{"formula": "Mn2SiB2", "sg": "Cmmm", "xc": "r²SCAN", "mean Bader basin volume (Mn) [Å³]": 9.1, "mean Bader basin volume (Si) [Å³]": 11.0, "mean Bader basin volume (B) [Å³]": 8.1}